First-principles data

Formula; Symmetry; Case; Functional; Remark; Result
Ag3Au; -; slab cut parallel to the (111) plane, roughly 9 Å in thickness, outermost Au sites occupied by Sn; DFT-PBEsol; -; "mean distance to the nearest neighbour 2.860 Å; height between the outermost atoms 7.517 Å; distance from a replaced site to the nearest atom of the rest of the film 2.878 Å"
W3Ag; Cmmm; (010) surface plane, film 6.6 angstroms in thickness; DFT-PBEsol; -; "mean distance to the nearest neighbour 2.672 Å; distance between the film's outermost nuclei 4.581 Å; shortest distance between two atoms 2.622 Å"
ordered Zn0.5Cd0.5Se; R3m; (11-20) surface plane, film 4.1 angstroms in thickness; DFT-PBEsol; -; "mean distance to the nearest neighbour 2.422 Å; distance between the film's outermost nuclei 2.703 Å; shortest distance between two atoms 2.365 Å"
CsKPtCl3Br3; R3m; (11-20) surface plane, film 7.5 angstroms in thickness; DFT-PBE; -; "mean distance to the nearest neighbour 2.638 Å; distance between the film's outermost nuclei 6.815 Å; shortest distance between two atoms 2.354 Å"
ZrCuSiAs; P4/nmm; (100) surface plane, film 5.5 angstroms in thickness; DFT-PBEsol; -; "mean distance to the nearest neighbour 2.515 Å; distance between the film's outermost nuclei 4.003 Å; shortest distance between two atoms 2.404 Å"
Sn2BiSb3Te8; Pm; 2D form, 2-layer-thick film; rev-vdW-DF2; -; "mean distance to the nearest neighbour 3.071 Å; height between the outermost atoms 25.09 Å; mean spacing of the layers 13.91 Å"
BaSrBi; I4/mmm; (100) surface plane, film 5.1 angstroms in thickness; DFT-PBEsol; -; "mean distance to the nearest neighbour 3.367 Å; distance between the film's outermost nuclei 4.758 Å; shortest distance between two atoms 3.287 Å"
Mg2ZnO3; Immm; (001) surface plane, film 9.1 angstroms in thickness; DFT-PBE; -; "mean distance to the nearest neighbour 2.049 Å; distance between the film's outermost nuclei 7.573 Å; shortest distance between two atoms 2.007 Å"
Ni3Sn4; C2/m; (001) surface plane, film 5.0 angstroms in thickness; DFT-r2SCAN; -; "mean distance to the nearest neighbour 2.536 Å; distance between the film's outermost nuclei 2.965 Å; shortest distance between two atoms 2.517 Å"
ordered CdSe0.5Te0.5; P3m1; (11-20) surface plane, film 13.3 angstroms in thickness; DFT-PBEsol; -; "mean distance to the nearest neighbour 2.649 Å; distance between the film's outermost nuclei 11.92 Å; shortest distance between two atoms 2.560 Å"
dimanganese antimonide; P4/nmm; (100) surface plane, film 7.7 angstroms in thickness; DFT-PBEsol; not the ground state; "mean distance to the nearest neighbour 2.599 Å; distance between the film's outermost nuclei 6.475 Å; shortest distance between two atoms 2.575 Å"
Mg2Zn2STe3; Cm; (010) surface, 8.5 Å film; DFT-PBEsol; -; "mean distance to the nearest neighbour 2.479 Å; distance between the film's outermost nuclei 7.347 Å; shortest distance between two atoms 2.285 Å"